Computed values

crystal; symmetry; system; method; remark; result
orthorhombic KCNS; -; -; HSE06@PBE; -; calculated smallest direct gap 5.226 eV
NaPbIrH6; F-43m; Mn substituting for Ir, 1 in 4; HSE; doubtful; calculated widest gap near the Fermi level 1.605 eV
Sc2BiSbTe6; Pm, No. 6; -; SevenNet-0+D3(BJ) (machine-learned potential); -; formation energy -0.71 eV per atom
Sc3GaAlN5; Imm2, No. 44; (010) surface, thickness t = 4.4 Å; HSE; -; calculated band gap 2.33 eV
La3Rh2PtSn3; P31m, No. 157; neutral vacant tin site, 27-atom host supercell, chemical potentials taken from the elemental phases; BEEF-vdW; doubtful: it includes the strain energy of another functional's geometry; formation energy 2.04 eV
Ga4TeSeS2; Pm, No. 6; two-dimensional structure, layer number N = 1; HSE06+D3; -; calculated band gap 2.33 eV
UOSe (uranium oxyselenide); P4/nmm, No. 129; selenium-site chlorine, x_Cl = 25%; GGA-PBEsol; doubtful; "density of states within about 0.4 eV of the Fermi level 1.755 states/eV per atom; spin polarisation near the Fermi level 93.87 %"
Ag2GeS2Te; Imm2, No. 44; -; SevenNet-0 (machine-learned potential); -; formation energy -0.20 eV per atom
Pt4Cu5Al; P-1, No. 2; (001) surface, thickness t = 11.5 Å; GGA-PBEsol; -; work function 5.12 eV
La3CuSiS7; P63, No. 173; sulfur-site selenium (site 3 of 3), substitution level 1/28; optB88-vdW; doubtful: it includes the strain energy of another functional's geometry; substitution energy 0.82 eV
BaMg3La2; P4/mmm, No. 123; -; PET-MAD-S 1.6 (machine-learned potential); -; formation energy -0.10 eV per atom
Y3Rh2AuIn3; P-62m, No. 189; indium-site cadmium, x_Cd = 11.1%; r²SCAN; -; density of states within about 0.4 eV of the Fermi level 0.606 states/eV per atom
Ba3Ca; Fm-3m, No. 225; -; r²SCAN; -; density of states within about 0.4 eV of the Fermi level 1.433 states/eV per atom
Ca3Pt4Ga2; C2/m, No. 12; (010) surface, thickness t = 6.4 Å; WC; -; work function 3.45 eV
Ba2MgAl2As4; C2/m, No. 12; -; HSE; -; "calculated widest gap near the Fermi level 0.861 eV; calculated gap between filled and empty levels 0.861 eV"
Sc2Se3 (scandium(III) selenide); P-31c, No. 163; neutral oxygen in an interstitial position, Se-rich environment, 40 atoms per supercell; MACE-MPA-0 (machine-learned potential); -; formation energy -1.65 eV
Fe5Co3B8; Pm, No. 6; neutral vacant iron site (site 3 of 5), 32-atom host supercell, chemical potentials taken from the elemental phases; HSE; doubtful: it includes the strain energy of another functional's geometry; formation energy 1.82 eV
Hf3ZrTiSe10; -; sheet; GGA-PBEsol; doubtful: it relaxed to a cell whose proportions differ from the given one's by over 8%; ionization potential 5.32 eV
Zr4GaSnC2; P-6m2, No. 187; (11-20) surface, thickness t = 6.6 Å; HSE; -; calculated band gap 0.00 eV
VTi3C3N; R3m, No. 160; (11-20) surface, thickness t = 6.0 Å; r²SCAN; -; surface energy 3.45 J/m²
wurtzite cadmium selenide; P63mc, No. 186; cadmium-site niobium, x_Nb = 5.56%; r²SCAN; doubtful: the moment doesn't fit the electron count, so bands are partly filled on this k-mesh; "net spin moment of the cell 2.752 μB; largest spin moment on one atom 1.723 μB"
Ti2SnN; R3m, No. 160; (11-20) surface, thickness t = 6.1 Å; r²SCAN; -; "mean distance to the nearest neighbour 2.197 Å; distance between the film's outermost nuclei 5.124 Å; shortest distance between two atoms 1.920 Å"
PtAuCuIn; I-4m2; (100) surface, 9.9 Å film; r2SCAN+SOC; doubtful; density of states within about 0.2 eV of the Fermi level 0.391 states/eV per atom
CsHg2TlTe3Se; P1; -; r²SCAN; -; "onset of strong absorption (10 per μm) 1.826 eV; reflectance at 589 nm 31.82 %; refractive index at 589 nm 3.124; extinction coefficient at 589 nm 1.150; refractive index at 193 nm 1.498; extinction coefficient at 193 nm 1.611"
Ca2Ga2O5; Ima2, No. 46; -; optPBE-vdW; -; "calculated widest gap near the Fermi level 2.475 eV; calculated gap between filled and empty levels 2.475 eV"
Ti5TaCo6; -; (010) slab, thickness ≈ 12 Å, indexed as {110} in the underlying cubic cell, Ir substituted for the outermost Co; GGA-PBEsol; -; net magnetic moment 0.23 μB per atom
Pb3Sn2S4Se; Imm2; -; HSE; -; "lattice constant a 4.197 Å; lattice constant b 5.953 Å; lattice constant c 21.24 Å"
MgZr2Pt; P4mm; (110) surface, 11.7 Å film; mBEEF; -; work function 3.91 eV
SiO2 (silicon dioxide); P1, No. 1; silicon-site gold (site 2 of 4), substitution level 1/8; LDA; -; "net spin moment of the cell 1 μB; largest spin moment on one atom 0.347 μB"
MgZn3Se3Te; R3m; (11-20) surface, 8.2 Å film; HSE; -; calculated band gap 2.84 eV
HfTiNb2Co2Si4; Cm, No. 8; -; HSE; -; formation energy -0.71 eV per atom
LaRhNiGa2; P4/nmm; (100) surface, 4.3 Å film; HISS; doubtful; density of states within about 0.2 eV of the Fermi level 0.302 states/eV per atom